{"formula": "NaH3F4", "sg": "R-3c", "xc": "r²SCAN", "quadrupole coupling size (H) [MHz]": 0.146, "highest NQR line (H) [MHz]": 0.112}
{"formula": "AsS₂Sc₆Te₃", "sg": "C2/m, #12", "xc": "r²SCAN", "quadrupole coupling size (S) [MHz]": 1.48, "highest NQR line (S) [MHz]": 0.741}
{"formula": "CuNiAsS2", "sg": "Cmc21", "xc": "r²SCAN", "quadrupole coupling size (Ni) [MHz]": 3.84, "highest NQR line (Ni) [MHz]": 2.06, "field gradient Vzz (As) [×10²¹ V/m²]": 16.1, "field gradient's asymmetry (As)": 0.01, "quadrupole coupling size (As) [MHz]": 121, "highest NQR line (As) [MHz]": 60.7}
{"formula": "RbZnMnCl5", "sg": "C2/c", "xc": "r2SCAN+U+rVV10", "quadrupole coupling size (Zn) [MHz]": 3.65, "highest NQR line (Zn) [MHz]": 1.02, "field gradient Vzz (Mn) [×10²¹ V/m²]": -4.75, "field gradient's asymmetry (Mn)": 0.54, "quadrupole coupling size (Mn) [MHz]": 37.9, "highest NQR line (Mn) [MHz]": 10.8}